RuAl2 [Fddd], (100) surface, 5.9 Å film
functional: HSE06 hybrid DFT
electron work function: 4.42 eV

CoRh$_{2}$ [P-3m1, no. 164], (10-10) face, 6.8 Å film
functional: r2SCAN meta-GGA
electron work function: 4.67 eV

CoTiGeSi [Pmn2$_{1}$, no. 31], (100) face, 7.6 Å film
functional: r2SCAN+rVV10
electron work function: 4.60 eV

Pd$_{2}$ZrMg, (110) thin film, about 9 Å thick, with Ga for the outermost Mg
functional: HSE06 hybrid DFT
electron work function: 3.90 eV

CrB [Cmcm], (100) surface, 5.8 Å film
functional: r2SCAN meta-GGA
electron work function: 4.48 eV
experiment: CrB (Cmcm): work function 3.02 eV (extrapolated to 0 K from linear high-temperature dependence)

WTa$_{6}$C$_{7}$ [C2/m, no. 12], (001) face, 13.9 Å film
functional: WC
electron work function: 3.73 eV

InTi$_{2}$ [P6$_{3}$/mmc, no. 194], (11-20) face, 9.4 Å film
functional: HSE06 hybrid DFT
electron work function: 4.48 eV

PdPt$_{4}$Fe [P4/mmm, no. 123], (110) face, 5.8 Å film
functional: DFT (PBEsol)
electron work function: 5.39 eV